First-principles data

D019 Fe3Ga / PET-OMat-S (machine-learned potential) (remark: without LO-TO splitting) / highest zone-center phonon frequency: 282 cm⁻¹